We ran r²SCAN+D4 on the (20-1) surface of ZrNb2Te6 (C2/m) and found that its surface energy per unit area is 0.16 J m⁻².
When an YMnIr(101) slab (Imma, no. 74) is calculated with r2SCAN (remark: perhaps lowered by a distortion), the surface energy per unit area is 1.59 J m⁻².
When a TiNiSi-type NbOsSi(110) slab is calculated with r2SCAN, the surface energy per unit area is 2.74 J m⁻².
When a N3S3F3(10-10) slab (R-3, no. 148) is calculated with r²SCAN+rVV10, the surface energy per unit area is 0.15 J m⁻².
When a Cu2BeSnSe4(110) slab (I-4, no. 82) is calculated with r2SCAN (remark: may be polar), the surface energy per unit area is 0.50 J m⁻².
When the (100) surface of Sc2PdGe (P21/m) is calculated with r2SCAN, the surface energy per unit area is 1.13 J m⁻².
When an OsGa3(212) slab (P42/mnm, no. 136) is calculated with r²SCAN+rVV10 (remark: may be polar), the surface energy per unit area is 1.82 J m⁻².
We ran r²SCAN+U on the (100) surface of CaMn3(P2O7)2 (P21/c) and found that its surface energy per unit area is 0.87 J m⁻².
We ran r2SCAN on the (13-3) surface of Ni2GaS3 (Cc) and found that its surface energy per unit area is 0.60 J m⁻².
When the (112) surface of Zr4ZnSi (P4/mcc) is calculated with r2SCAN, the surface energy per unit area is 1.88 J m⁻².
When a ZrZn16Ge15As8P24(110) slab (P1, no. 1) is calculated with r2SCAN, the surface energy per unit area is 0.86 J m⁻².
When a Zn3P2S8(110) slab (C2, no. 5) is calculated with r2SCAN, the surface energy per unit area is 0.17 J m⁻².